Relaxed structures from a DFT study of Bi on Si's site next to Te on Si's site in Si (Fd-3m)

They can include metastable forms and reference structures, such as a clean host or a free molecule. Learned potentials proposed many of the starting structures, and made any amorphous part.

A periodic cell (BiSi214Te, net moment 1 μB), relaxed in HSE06:
216
Lattice="16.3327 0 0 0 0 16.3327 0 -16.3327 0" pbc="T T T"
Si 0.682 -15.648 0.683
Si 6.13 -15.648 0.686
Si 11.563 -15.647 0.688
Si 3.406 -12.93 0.684
Si 8.847 -12.928 0.681
Si 14.286 -12.924 0.688
Si 0.682 -10.188 0.7
Si 6.125 -10.208 0.68
Si 11.566 -10.208 0.681
Si 3.405 -7.488 0.679
Si 8.847 -7.486 0.68
Si 14.287 -7.491 0.686
Si 0.681 -4.767 0.683
Si 6.127 -4.767 0.679
Si 11.569 -4.767 0.684
Si 3.406 -2.042 0.683
Si 8.827 -2.043 0.7
Si 14.287 -2.043 0.683
Si 4.768 -14.288 2.041
Si 10.206 -14.286 2.045
Si 15.651 -14.288 2.041
Si 2.043 -11.563 2.037
Si 7.486 -11.568 2.041
Si 12.925 -11.567 2.045
Si 4.765 -8.848 2.041
Si 10.207 -8.847 2.041
Si 15.648 -8.844 2.045
Si 2.043 -6.13 2.038
Si 7.486 -6.126 2.041
Si 12.926 -6.129 2.041
Si 4.768 -3.404 2.038
Si 10.202 -3.404 2.037
Si 15.65 -3.405 2.038
Si 2.044 -0.679 2.038
Si 7.482 -0.677 2.045
Si 12.926 -0.679 2.041
Si 3.409 -15.651 3.395
Si 14.29 -15.651 3.399
Si 8.841 -15.648 3.397
Si 0.679 -12.916 3.39
Si 6.125 -12.928 3.402
Si 11.567 -12.928 3.406
Si 3.405 -10.209 3.401
Si 8.847 -10.208 3.402
Si 14.287 -10.203 3.397
Si 0.683 -7.499 3.39
Si 6.126 -7.488 3.401
Si 11.567 -7.487 3.402
Si 3.408 -4.77 3.394
Si 8.848 -4.767 3.4
Si 14.29 -4.77 3.395
Si 0.683 -2.045 3.393
Si 6.137 -2.044 3.39
Si 11.555 -2.04 3.39
Si 2.049 -14.271 4.738
Si 15.652 -6.152 4.737
Si 2.046 -3.408 4.748
Si 12.909 -3.41 4.738
Si 4.79 -0.68 4.737
Si 7.486 -14.288 4.759
Si 12.931 -14.292 4.763
Si 4.765 -11.567 4.762
Si 10.207 -11.568 4.765
Si 15.651 -11.556 4.752
Si 2.043 -8.851 4.759
Si 7.486 -8.848 4.762
Si 12.926 -8.848 4.759
Si 4.766 -6.127 4.762
Si 10.206 -6.127 4.762
Si 7.489 -3.404 4.759
Si 10.195 -0.679 4.752
Si 15.655 -0.684 4.753
Si 6.132 -15.651 6.119
Si 0.702 -15.641 6.083
Si 11.554 -15.649 6.112
Si 3.405 -12.928 6.123
Si 8.843 -12.93 6.121
Si 14.288 -12.915 6.112
Si 0.681 -10.206 6.121
Si 6.127 -10.209 6.122
Si 11.568 -10.205 6.121
Si 3.408 -7.495 6.119
Si 8.848 -7.488 6.122
Si 14.29 -7.493 6.118
Si 0.698 -4.814 6.075
Si 6.133 -4.77 6.119
Si 11.566 -4.766 6.122
Si 3.452 -2.059 6.075
Si 14.279 -2.063 6.083
Si 8.845 -2.042 6.121
Si 15.691 -14.261 7.441
Si 15.584 -3.531 7.358
Si 12.899 -0.719 7.441
Si 2.169 -0.612 7.358
Si 4.789 -14.271 7.479
Si 10.201 -14.285 7.486
Si 2.045 -11.563 7.482
Si 7.49 -11.563 7.484
Si 12.924 -11.562 7.486
Si 4.768 -8.851 7.484
Si 10.202 -8.851 7.484
Si 15.65 -8.85 7.483
Si 12.909 -6.151 7.478
Si 2.046 -6.141 7.481
Si 7.489 -6.13 7.484
Si 4.779 -3.408 7.481
Si 10.202 -3.407 7.482
Si 7.489 -0.679 7.483
Si 14.069 -15.431 8.635
Si 3.444 -15.641 8.826
Si 8.844 -15.648 8.846
Si 0.68 -12.913 8.847
Si 6.137 -12.916 8.849
Si 11.5 -12.861 8.84
Si 3.406 -10.206 8.847
Si 8.827 -10.188 8.845
Si 14.287 -10.205 8.846
Si 0.683 -7.495 8.844
Si 6.137 -7.499 8.844
Si 11.555 -7.498 8.848
Si 3.452 -4.814 8.829
Si 8.845 -4.767 8.846
Si 14.279 -4.805 8.825
Si 6.134 -2.045 8.844
Si 11.551 -2.041 8.847
Bi 0.563 -1.925 8.964
Si 2.086 -14.261 10.169
Si 7.486 -14.288 10.209
Si 12.837 -14.199 10.201
Si 4.775 -11.556 10.209
Si 15.645 -11.561 10.214
Si 10.166 -11.527 10.217
Si 2.044 -8.85 10.209
Si 7.482 -8.844 10.211
Si 12.926 -8.847 10.209
Si 4.791 -6.152 10.208
Si 10.195 -6.136 10.209
Si 15.655 -6.135 10.205
Si 7.489 -3.405 10.209
Si 12.899 -3.448 10.169
Si 4.774 -0.684 10.205
Si 10.199 -0.674 10.214
Si 2.169 -3.531 10.276
Te 15.043 -0.072 10.817
Si 6.128 -15.651 11.57
Si 11.561 -15.647 11.574
Si 3.415 -12.915 11.572
Si 8.839 -12.924 11.574
Si 14.286 -12.923 11.574
Si 0.681 -10.205 11.573
Si 6.13 -10.203 11.573
Si 11.563 -10.2 11.574
Si 3.409 -7.493 11.57
Si 8.841 -7.491 11.573
Si 14.29 -7.489 11.57
Si 0.702 -4.805 11.581
Si 6.132 -4.77 11.57
Si 11.554 -4.776 11.572
Si 3.444 -2.063 11.581
Si 8.844 -2.043 11.573
Si 0.892 -15.431 11.791
Si 14.07 -2.253 11.79
Si 4.764 -14.292 12.929
Si 10.199 -14.288 12.933
Si 2.041 -11.562 12.936
Si 7.482 -11.567 12.935
Si 12.927 -11.56 12.933
Si 4.768 -8.848 12.933
Si 10.206 -8.844 12.935
Si 15.651 -8.847 12.934
Si 7.486 -6.129 12.933
Si 12.931 -6.125 12.929
Si 10.201 -3.403 12.936
Si 7.486 -0.679 12.934
Si 15.658 -14.199 13.023
Si 2.049 -6.151 12.95
Si 4.79 -3.41 12.951
Si 15.691 -3.448 12.961
Si 2.087 -0.719 12.961
Si 12.837 -0.687 13.023
Si 3.415 -15.649 14.306
Si 8.839 -15.647 14.297
Si 14.286 -15.647 14.299
Si 6.121 -12.928 14.293
Si 11.57 -12.931 14.29
Si 3.406 -10.205 14.291
Si 8.847 -10.208 14.293
Si 14.286 -10.2 14.297
Si 0.679 -7.498 14.305
Si 6.125 -7.487 14.293
Si 11.567 -7.483 14.293
Si 3.405 -4.766 14.294
Si 8.843 -4.767 14.291
Si 14.288 -4.777 14.306
Si 0.68 -2.041 14.309
Si 6.137 -2.04 14.305
Si 0.687 -12.861 14.36
Si 11.5 -2.049 14.36
Si 2.041 -14.285 15.659
Si 7.482 -14.286 15.654
Si 12.927 -14.288 15.661
Si 4.762 -11.568 15.653
Si 10.208 -11.57 15.651
Si 15.642 -11.527 15.694
Si 2.043 -8.851 15.658
Si 7.486 -8.847 15.653
Si 12.925 -8.844 15.654
Si 4.766 -6.127 15.654
Si 10.207 -6.123 15.653
Si 15.651 -6.136 15.665
Si 2.046 -3.407 15.658
Si 7.49 -3.404 15.658
Si 12.924 -3.403 15.659
Si 4.775 -0.679 15.665
Si 10.166 -0.671 15.694
Si 15.645 -0.674 15.661

A periodic cell (BiSi214Te, charge +1), relaxed in HSE06:
216
Lattice="16.3327 0 0 0 0 16.3327 0 -16.3327 0" pbc="T T T"
Si 6.128 -15.645 0.687
Si 11.552 -15.646 0.687
Si 3.422 -12.902 0.69
Si 8.843 -12.925 0.684
Si 14.285 -12.913 0.687
Si 0.681 -10.205 0.685
Si 6.132 -10.204 0.683
Si 11.564 -10.204 0.684
Si 3.41 -7.498 0.683
Si 8.844 -7.492 0.683
Si 14.284 -7.489 0.687
Si 0.636 -4.794 0.728
Si 6.137 -4.771 0.683
Si 11.541 -4.783 0.69
Si 3.433 -1.997 0.728
Si 8.844 -2.042 0.685
Si 0.744 -15.526 0.807
Si 14.165 -2.105 0.806
Si 4.765 -14.286 2.046
Si 10.199 -14.284 2.048
Si 2.041 -11.561 2.05
Si 7.485 -11.567 2.045
Si 12.923 -11.56 2.048
Si 4.766 -8.853 2.048
Si 10.206 -8.846 2.045
Si 15.651 -8.848 2.045
Si 7.492 -6.127 2.048
Si 12.925 -6.126 2.046
Si 10.2 -3.402 2.05
Si 7.487 -0.679 2.045
Si 15.632 -14.24 2.092
Si 2.049 -6.141 2.057
Si 4.78 -3.41 2.057
Si 15.629 -3.41 2.087
Si 2.049 -0.657 2.087
Si 12.879 -0.661 2.092
Si 3.422 -15.642 3.43
Si 8.843 -15.649 3.408
Si 14.285 -15.646 3.419
Si 0.68 -12.903 3.43
Si 6.127 -12.927 3.406
Si 11.566 -12.927 3.406
Si 3.406 -10.208 3.408
Si 8.846 -10.207 3.405
Si 14.288 -10.204 3.408
Si 0.679 -7.496 3.412
Si 6.127 -7.488 3.402
Si 11.566 -7.488 3.406
Si 3.403 -4.764 3.408
Si 8.847 -4.767 3.408
Si 14.281 -4.783 3.43
Si 0.676 -2.037 3.416
Si 6.135 -2.04 3.412
Si 11.542 -2.041 3.43
Si 2.041 -14.283 4.772
Si 7.485 -14.287 4.766
Si 12.923 -14.284 4.773
Si 4.766 -11.568 4.765
Si 10.206 -11.567 4.766
Si 15.648 -11.556 4.776
Si 2.046 -8.85 4.768
Si 7.486 -8.847 4.765
Si 12.926 -8.846 4.766
Si 4.768 -6.129 4.762
Si 10.207 -6.127 4.765
Si 15.652 -6.137 4.775
Si 2.041 -3.402 4.767
Si 7.489 -3.407 4.768
Si 12.922 -3.402 4.772
Si 4.776 -0.681 4.775
Si 10.195 -0.677 4.776
Si 15.648 -0.676 4.774
Si 0.681 -15.648 6.127
Si 6.131 -15.65 6.128
Si 11.564 -15.649 6.129
Si 3.406 -12.924 6.125
Si 8.846 -12.928 6.125
Si 14.288 -12.925 6.129
Si 0.683 -10.211 6.122
Si 6.126 -10.208 6.125
Si 11.567 -10.207 6.125
Si 3.408 -7.488 6.122
Si 8.846 -7.487 6.125
Si 14.289 -7.492 6.128
Si 0.681 -4.768 6.125
Si 6.127 -4.769 6.122
Si 11.563 -4.767 6.125
Si 3.407 -2.042 6.125
Si 8.85 -2.044 6.122
Si 14.287 -2.042 6.127
Si 4.766 -14.285 7.48
Si 10.206 -14.287 7.487
Si 15.651 -14.288 7.485
Si 2.046 -11.565 7.482
Si 7.486 -11.568 7.485
Si 12.926 -11.567 7.487
Si 15.649 -8.866 7.466
Si 4.766 -8.847 7.485
Si 10.207 -8.847 7.485
Si 2.045 -6.13 7.478
Si 7.486 -6.127 7.486
Si 12.924 -6.127 7.48
Si 4.769 -3.406 7.478
Si 10.204 -3.407 7.482
Si 15.649 -3.407 7.48
Si 2.046 -0.678 7.48
Si 7.505 -0.677 7.466
Si 12.927 -0.679 7.485
Si 3.41 -15.649 8.835
Si 8.843 -15.65 8.84
Si 14.284 -15.645 8.843
Si 0.679 -12.92 8.836
Si 6.127 -12.93 8.845
Si 11.566 -12.927 8.845
Si 3.408 -10.211 8.845
Si 8.847 -10.207 8.845
Si 14.289 -10.204 8.84
Si 0.691 -7.528 8.804
Si 6.125 -7.486 8.846
Si 11.57 -7.488 8.845
Si 3.407 -4.768 8.837
Si 8.85 -4.769 8.845
Si 14.288 -4.771 8.835
Si 6.167 -2.052 8.805
Si 0.687 -2.048 8.831
Si 11.559 -2.04 8.837
Si 15.639 -6.199 10.133
Si 4.838 -0.667 10.133
Si 2.049 -14.276 10.192
Si 7.492 -14.285 10.205
Si 12.925 -14.286 10.207
Si 4.768 -11.571 10.204
Si 10.207 -11.568 10.206
Si 15.652 -11.557 10.195
Si 2.046 -8.855 10.202
Si 12.924 -8.853 10.205
Si 7.486 -8.847 10.205
Si 4.764 -6.125 10.207
Si 10.21 -6.129 10.204
Si 2.044 -3.405 10.192
Si 7.494 -3.406 10.202
Si 12.915 -3.41 10.192
Si 10.196 -0.681 10.195
Si 15.656 -0.684 10.185
Si 0.636 -15.605 11.539
Si 11.541 -15.642 11.549
Si 14.281 -12.902 11.549
Si 0.671 -4.862 11.47
Si 3.501 -2.032 11.47
Si 14.244 -1.997 11.539
Si 6.137 -15.649 11.562
Si 3.403 -12.924 11.569
Si 8.847 -12.924 11.566
Si 0.681 -10.208 11.565
Si 6.127 -10.211 11.564
Si 11.563 -10.208 11.566
Si 3.407 -7.495 11.564
Si 8.85 -7.488 11.564
Si 14.288 -7.498 11.561
Si 6.134 -4.768 11.564
Si 11.563 -4.764 11.569
Si 8.847 -2.042 11.565
Si 15.462 -3.6 12.732
Si 2.239 -0.49 12.733
Si 4.78 -14.276 12.923
Si 10.2 -14.283 12.931
Si 15.629 -14.246 12.922
Si 2.041 -11.565 12.93
Si 7.489 -11.565 12.926
Si 12.922 -11.561 12.931
Si 4.769 -8.855 12.926
Si 10.204 -8.85 12.926
Si 15.649 -8.852 12.925
Si 2.044 -6.14 12.928
Si 7.494 -6.13 12.926
Si 12.915 -6.141 12.923
Si 4.779 -3.405 12.928
Si 10.204 -3.402 12.93
Si 7.491 -0.678 12.926
Si 12.885 -0.657 12.922
Te 1.321 -2.683 13.651
Si 14.165 -15.526 14.227
Si 3.433 -15.605 14.335
Si 8.844 -15.648 14.291
Si 0.676 -12.917 14.296
Si 6.135 -12.92 14.292
Si 11.542 -12.903 14.292
Si 3.407 -10.208 14.29
Si 8.85 -10.211 14.289
Si 14.287 -10.205 14.291
Si 0.687 -7.502 14.285
Si 6.167 -7.528 14.281
Si 11.559 -7.496 14.292
Si 3.501 -4.862 14.301
Si 8.847 -4.768 14.29
Si 14.244 -4.794 14.335
Si 6.141 -2.048 14.285
Si 11.556 -2.037 14.296
Bi 15.776 -0.804 15.528
Si 15.656 -6.148 15.648
Si 4.787 -0.684 15.648
Si 7.487 -14.288 15.653
Si 2.049 -14.246 15.675
Si 12.879 -14.24 15.672
Si 4.776 -11.557 15.652
Si 10.195 -11.556 15.656
Si 15.648 -11.559 15.657
Si 2.046 -8.852 15.655
Si 7.505 -8.866 15.655
Si 12.927 -8.848 15.653
Si 4.838 -6.199 15.666
Si 10.196 -6.137 15.652
Si 7.491 -3.407 15.655
Si 12.885 -3.41 15.675
Si 10.198 -0.676 15.657
Si 2.239 -3.6 15.842

A periodic cell (BiSi214Te, charge +2, net moment 1 μB), relaxed in HSE06:
216
Lattice="16.3327 0 0 0 0 16.3327 0 -16.3327 0" pbc="T T T"
Si 0.682 -15.646 0.685
Si 6.133 -15.647 0.687
Si 11.562 -15.648 0.686
Si 3.406 -12.924 0.683
Si 8.846 -12.926 0.681
Si 14.287 -12.923 0.686
Si 0.683 -10.2 0.688
Si 6.126 -10.207 0.681
Si 11.565 -10.207 0.681
Si 3.407 -7.488 0.679
Si 8.846 -7.487 0.681
Si 14.286 -7.494 0.687
Si 0.681 -4.769 0.682
Si 6.127 -4.768 0.679
Si 11.563 -4.767 0.683
Si 3.408 -2.042 0.682
Si 8.839 -2.044 0.688
Si 14.285 -2.043 0.685
Si 4.768 -14.285 2.038
Si 10.205 -14.285 2.043
Si 15.651 -14.286 2.04
Si 2.046 -11.563 2.039
Si 7.486 -11.567 2.041
Si 12.924 -11.566 2.043
Si 15.648 -8.855 2.034
Si 4.766 -8.847 2.041
Si 10.206 -8.847 2.041
Si 2.045 -6.13 2.036
Si 7.486 -6.127 2.041
Si 12.924 -6.129 2.038
Si 4.769 -3.406 2.036
Si 10.202 -3.407 2.039
Si 15.649 -3.408 2.035
Si 2.047 -0.677 2.035
Si 7.494 -0.677 2.034
Si 12.925 -0.679 2.04
Si 3.41 -15.651 3.392
Si 8.841 -15.647 3.394
Si 14.283 -15.644 3.395
Si 0.678 -12.918 3.392
Si 6.126 -12.928 3.401
Si 11.563 -12.924 3.4
Si 3.407 -10.209 3.401
Si 8.846 -10.207 3.401
Si 14.286 -10.201 3.394
Si 0.69 -7.513 3.375
Si 6.126 -7.487 3.401
Si 11.567 -7.487 3.401
Si 3.41 -4.771 3.393
Si 8.848 -4.768 3.401
Si 14.29 -4.771 3.392
Si 6.152 -2.051 3.375
Si 0.684 -2.045 3.382
Si 11.558 -2.038 3.392
Si 2.054 -14.272 4.742
Si 15.653 -11.551 4.747
Si 15.644 -6.176 4.712
Si 2.043 -3.404 4.739
Si 12.911 -3.415 4.743
Si 4.815 -0.672 4.712
Si 10.19 -0.681 4.747
Si 15.655 -0.683 4.734
Si 7.489 -14.285 4.759
Si 12.925 -14.286 4.758
Si 4.768 -11.567 4.759
Si 10.205 -11.566 4.762
Si 2.045 -8.852 4.759
Si 7.486 -8.847 4.761
Si 12.924 -8.85 4.759
Si 4.766 -6.127 4.761
Si 10.206 -6.129 4.759
Si 7.491 -3.406 4.759
Si 0.703 -4.845 6.043
Si 3.484 -2.064 6.043
Si 6.136 -15.651 6.117
Si 0.651 -15.616 6.083
Si 11.536 -15.64 6.095
Si 3.404 -12.922 6.123
Si 8.844 -12.924 6.121
Si 14.279 -12.897 6.095
Si 0.681 -10.206 6.12
Si 6.127 -10.209 6.12
Si 11.563 -10.205 6.121
Si 3.411 -7.495 6.117
Si 8.848 -7.488 6.12
Si 14.29 -7.497 6.118
Si 6.134 -4.771 6.117
Si 11.561 -4.765 6.123
Si 8.845 -2.042 6.12
Si 14.255 -2.012 6.083
Si 15.495 -3.607 7.281
Si 2.246 -0.523 7.281
Si 4.785 -14.272 7.473
Si 10.198 -14.283 7.486
Si 15.655 -14.231 7.453
Si 2.045 -11.562 7.482
Si 7.488 -11.563 7.481
Si 12.922 -11.559 7.486
Si 4.769 -8.852 7.482
Si 15.649 -8.853 7.48
Si 10.202 -8.849 7.481
Si 2.043 -6.149 7.485
Si 7.491 -6.13 7.482
Si 12.911 -6.146 7.473
Si 4.788 -3.404 7.485
Si 10.201 -3.406 7.482
Si 7.492 -0.677 7.48
Si 12.871 -0.683 7.453
Te 0.942 -2.303 8.585
Si 14.095 -15.456 8.691
Si 8.842 -15.646 8.845
Si 6.135 -12.918 8.85
Si 11.524 -12.885 8.844
Si 3.408 -10.206 8.846
Si 8.839 -10.2 8.844
Si 14.285 -10.203 8.845
Si 0.684 -7.506 8.843
Si 6.152 -7.513 8.838
Si 11.558 -7.496 8.85
Si 3.484 -4.845 8.824
Si 8.845 -4.769 8.846
Si 6.145 -2.045 8.843
Si 3.445 -15.616 8.876
Si 0.676 -12.905 8.851
Si 14.255 -4.806 8.876
Si 11.544 -2.037 8.851
Si 7.487 -14.286 10.209
Si 2.074 -14.231 10.205
Si 12.86 -14.221 10.23
Si 4.781 -11.551 10.207
Si 15.647 -11.552 10.213
Si 10.182 -11.543 10.215
Si 2.047 -8.853 10.211
Si 7.494 -8.855 10.211
Si 12.925 -8.848 10.209
Si 4.815 -6.176 10.216
Si 15.655 -6.154 10.205
Si 10.19 -6.141 10.207
Si 7.492 -3.408 10.211
Si 12.871 -3.435 10.205
Si 4.793 -0.683 10.205
Si 10.191 -0.675 10.213
Bi 15.528 -0.556 10.332
Si 2.246 -3.607 10.365
Si 6.133 -15.644 11.577
Si 11.548 -15.649 11.572
Si 3.432 -12.897 11.581
Si 8.841 -12.923 11.573
Si 14.288 -12.909 11.572
Si 0.682 -10.203 11.575
Si 6.133 -10.201 11.574
Si 11.562 -10.202 11.573
Si 3.41 -7.497 11.57
Si 8.84 -7.494 11.574
Si 14.283 -7.493 11.577
Si 0.651 -4.806 11.605
Si 6.136 -4.771 11.57
Si 11.536 -4.793 11.581
Si 3.445 -2.012 11.605
Si 8.842 -2.043 11.575
Si 0.837 -15.456 11.765
Si 14.095 -2.197 11.765
Si 4.77 -14.286 12.935
Si 10.199 -14.283 12.937
Si 2.042 -11.559 12.938
Si 7.485 -11.566 12.936
Si 12.923 -11.56 12.937
Si 4.768 -8.85 12.936
Si 10.205 -8.846 12.936
Si 15.651 -8.848 12.935
Si 2.054 -6.146 12.949
Si 7.489 -6.129 12.936
Si 12.925 -6.131 12.935
Si 4.785 -3.415 12.949
Si 10.198 -3.403 12.938
Si 7.487 -0.679 12.935
Si 15.63 -14.221 13
Si 15.655 -3.435 12.989
Si 2.074 -0.683 12.989
Si 12.86 -0.658 13
Si 3.432 -15.64 14.324
Si 8.841 -15.648 14.297
Si 14.288 -15.649 14.312
Si 0.683 -12.885 14.336
Si 6.127 -12.924 14.297
Si 11.566 -12.927 14.294
Si 3.406 -10.205 14.297
Si 8.846 -10.207 14.295
Si 14.287 -10.202 14.297
Si 0.678 -7.496 14.302
Si 6.126 -7.487 14.293
Si 11.563 -7.488 14.297
Si 3.404 -4.765 14.299
Si 8.844 -4.767 14.296
Si 14.279 -4.793 14.324
Si 0.676 -2.037 14.316
Si 6.135 -2.038 14.302
Si 11.524 -2.044 14.336
Si 2.042 -14.283 15.662
Si 7.485 -14.285 15.655
Si 12.923 -14.284 15.661
Si 4.765 -11.566 15.655
Si 10.206 -11.566 15.654
Si 15.645 -11.543 15.678
Si 2.046 -8.849 15.658
Si 7.486 -8.847 15.654
Si 12.924 -8.846 15.655
Si 4.768 -6.129 15.654
Si 10.205 -6.126 15.655
Si 15.653 -6.141 15.67
Si 2.045 -3.406 15.659
Si 7.488 -3.407 15.658
Si 12.922 -3.403 15.661
Si 4.781 -0.681 15.67
Si 10.182 -0.673 15.678
Si 15.647 -0.675 15.669

A periodic cell (BiSi214Te, charge +3), relaxed in HSE06:
216
Lattice="16.3327 0 0 0 0 16.3327 0 -16.3327 0" pbc="T T T"
Si 11.566 -15.65 0.681
Si 0.685 -15.646 0.685
Si 6.137 -15.647 0.686
Si 3.411 -12.923 0.683
Si 8.848 -12.927 0.679
Si 14.29 -12.927 0.681
Si 0.686 -10.201 0.686
Si 6.128 -10.207 0.68
Si 11.566 -10.209 0.679
Si 3.408 -7.488 0.681
Si 8.847 -7.489 0.68
Si 14.286 -7.498 0.686
Si 0.682 -4.771 0.683
Si 6.128 -4.769 0.681
Si 11.563 -4.772 0.683
Si 3.411 -2.043 0.683
Si 8.841 -2.047 0.686
Si 14.285 -2.046 0.685
Si 4.772 -14.285 2.037
Si 10.207 -14.287 2.037
Si 15.653 -14.286 2.037
Si 2.049 -11.563 2.037
Si 7.488 -11.567 2.039
Si 12.927 -11.568 2.037
Si 15.651 -8.851 2.037
Si 4.768 -8.848 2.04
Si 10.207 -8.849 2.039
Si 2.046 -6.13 2.038
Si 7.487 -6.129 2.04
Si 12.924 -6.133 2.037
Si 4.769 -3.407 2.038
Si 10.202 -3.41 2.037
Si 15.65 -3.41 2.033
Si 2.049 -0.678 2.033
Si 7.49 -0.679 2.037
Si 12.925 -0.681 2.037
Si 3.41 -15.65 3.388
Si 8.841 -15.647 3.39
Si 14.283 -15.644 3.388
Si 0.679 -12.917 3.387
Si 6.128 -12.926 3.399
Si 11.564 -12.924 3.394
Si 3.408 -10.206 3.399
Si 8.847 -10.207 3.399
Si 14.286 -10.202 3.39
Si 0.688 -7.502 3.386
Si 6.128 -7.489 3.399
Si 11.565 -7.489 3.399
Si 3.412 -4.773 3.394
Si 8.846 -4.769 3.399
Si 14.289 -4.771 3.388
Si 0.684 -2.045 3.378
Si 6.141 -2.049 3.386
Si 11.556 -2.04 3.387
Si 2.06 -14.266 4.735
Si 12.925 -14.286 4.75
Si 15.656 -11.548 4.74
Si 15.639 -6.159 4.729
Si 2.042 -3.402 4.736
Si 12.906 -3.421 4.735
Si 4.798 -0.667 4.729
Si 10.187 -0.685 4.74
Si 15.654 -0.682 4.726
Si 7.49 -14.285 4.755
Si 4.77 -11.564 4.757
Si 10.207 -11.567 4.757
Si 12.924 -8.851 4.755
Si 2.046 -8.85 4.758
Si 7.487 -8.848 4.759
Si 4.768 -6.128 4.759
Si 10.203 -6.131 4.757
Si 7.489 -3.407 4.758
Si 0.655 -15.614 6.067
Si 6.139 -15.65 6.117
Si 11.531 -15.638 6.084
Si 3.408 -12.92 6.119
Si 8.844 -12.923 6.116
Si 14.277 -12.891 6.084
Si 0.682 -10.205 6.116
Si 6.128 -10.206 6.119
Si 11.563 -10.205 6.116
Si 3.412 -7.494 6.115
Si 8.846 -7.488 6.119
Si 14.289 -7.499 6.117
Si 0.711 -4.825 6.063
Si 6.133 -4.773 6.115
Si 11.559 -4.769 6.119
Si 3.464 -2.071 6.063
Si 8.844 -2.043 6.116
Si 14.253 -2.015 6.067
Si 15.489 -3.586 7.302
Si 2.225 -0.516 7.302
Si 15.672 -14.218 7.433
Si 12.857 -0.7 7.433
Si 4.792 -14.266 7.467
Si 10.196 -14.286 7.479
Si 2.051 -11.558 7.476
Si 7.49 -11.563 7.478
Si 12.925 -11.557 7.479
Si 10.202 -8.851 7.478
Si 15.65 -8.854 7.478
Si 4.769 -8.85 7.481
Si 2.042 -6.152 7.485
Si 12.906 -6.153 7.467
Si 7.489 -6.13 7.481
Si 4.791 -3.402 7.485
Si 10.197 -3.411 7.476
Si 7.494 -0.678 7.478
Si 14.091 -15.452 8.634
Te 0.788 -2.148 8.74
Si 8.842 -15.646 8.842
Si 0.679 -12.896 8.848
Si 6.14 -12.917 8.848
Si 11.529 -12.89 8.829
Si 3.411 -10.205 8.845
Si 8.84 -10.201 8.841
Si 14.285 -10.203 8.842
Si 0.684 -7.509 8.843
Si 6.141 -7.502 8.839
Si 11.556 -7.501 8.848
Si 3.464 -4.825 8.816
Si 8.844 -4.771 8.845
Si 6.149 -2.045 8.843
Si 11.536 -2.04 8.847
Si 3.46 -15.614 8.872
Si 14.254 -4.821 8.872
Si 7.49 -14.286 10.207
Si 2.094 -14.218 10.188
Si 12.867 -14.227 10.225
Si 4.787 -11.548 10.203
Si 10.189 -11.549 10.212
Si 15.651 -11.548 10.209
Si 2.049 -8.854 10.21
Si 7.49 -8.851 10.209
Si 12.925 -8.851 10.207
Si 4.798 -6.159 10.221
Si 15.654 -6.162 10.205
Si 10.187 -6.147 10.203
Si 12.857 -3.455 10.188
Si 7.494 -3.41 10.21
Si 4.801 -0.682 10.205
Si 10.187 -0.679 10.209
Si 2.225 -3.586 10.371
Bi 15.452 -0.48 10.407
Si 11.548 -15.656 11.565
Si 6.139 -15.644 11.577
Si 3.443 -12.892 11.582
Si 8.846 -12.927 11.57
Si 14.295 -12.909 11.565
Si 0.685 -10.203 11.574
Si 6.137 -10.202 11.574
Si 11.566 -10.207 11.57
Si 3.41 -7.499 11.571
Si 8.841 -7.498 11.573
Si 14.283 -7.5 11.577
Si 0.655 -4.821 11.606
Si 6.139 -4.771 11.571
Si 11.531 -4.804 11.582
Si 3.46 -2.015 11.606
Si 8.842 -2.046 11.574
Si 0.893 -15.452 11.769
Si 14.091 -2.253 11.769
Si 4.777 -14.286 12.935
Si 10.204 -14.286 12.935
Si 2.049 -11.557 12.935
Si 7.49 -11.567 12.933
Si 12.925 -11.564 12.935
Si 4.773 -8.851 12.935
Si 10.207 -8.851 12.933
Si 15.653 -8.851 12.935
Si 7.49 -6.133 12.935
Si 12.925 -6.138 12.935
Si 10.196 -3.409 12.935
Si 7.49 -0.681 12.935
Si 15.634 -14.227 12.993
Si 2.06 -6.153 12.954
Si 15.672 -3.455 13.003
Si 4.792 -3.421 12.954
Si 2.094 -0.7 13.003
Si 12.867 -0.662 12.993
Si 8.846 -15.65 14.294
Si 14.295 -15.656 14.311
Si 3.443 -15.638 14.329
Si 0.698 -12.89 14.33
Si 6.133 -12.925 14.296
Si 11.568 -12.929 14.291
Si 3.411 -10.205 14.297
Si 8.848 -10.209 14.293
Si 14.29 -10.207 14.294
Si 0.679 -7.501 14.304
Si 6.128 -7.489 14.294
Si 11.564 -7.494 14.296
Si 3.408 -4.769 14.301
Si 8.844 -4.772 14.297
Si 14.277 -4.804 14.329
Si 11.53 -2.058 14.33
Si 0.68 -2.04 14.324
Si 6.14 -2.04 14.304
Si 2.049 -14.286 15.664
Si 7.49 -14.287 15.653
Si 12.925 -14.286 15.656
Si 4.77 -11.567 15.653
Si 10.208 -11.568 15.652
Si 15.647 -11.549 15.671
Si 2.049 -8.851 15.658
Si 12.927 -8.851 15.653
Si 7.488 -8.849 15.653
Si 4.77 -6.131 15.657
Si 10.207 -6.13 15.653
Si 15.656 -6.148 15.672
Si 2.051 -3.411 15.663
Si 7.49 -3.41 15.658
Si 12.925 -3.409 15.664
Si 4.787 -0.684 15.672
Si 10.189 -0.675 15.671
Si 15.651 -0.679 15.673
